First-principles data

LDA against the same mixture gives Ho₄OsZn₃ (Im3̄m) (compare: mixture) a formation energy with respect to competing phases (LDA) of 25 meV per atom. LDA against the same mixture predicts that HfMoO₄(TeO₃) (P3m1) (compare: mixture) has a formation energy with respect to competing phases (LDA) of 105 meV per atom. LDA against the same mixture gives CeMgF₆ (Fm3̄m) (compare: mixture) a formation energy with respect to competing phases (LDA) of 62 meV per atom. LDA against the same mixture gives MgZnTi₂O₆ (R3) (compare: mixture) a formation energy with respect to competing phases (LDA) of 0.0 meV per atom. LDA against the same mixture gives PdZrF₆ (R3̄) (compare: mixture) a formation energy with respect to competing phases (LDA) of 103 meV per atom. LDA against the same mixture gives Cs₂Rb₂Al₅F₁₉ (P4/mmm) (compare: mixture) a formation energy with respect to competing phases (LDA) of 41 meV per atom. LDA against the same mixture predicts that MgTi₂Rh₅Pd₄ (Pmm2) (compare: mixture) has a formation energy with respect to competing phases (LDA) of 24 meV per atom. LDA against the same mixture predicts that Sr5Sm2O8 (P-3m1) (compare: mixture) has a formation energy with respect to competing phases (LDA) of 86 meV per atom.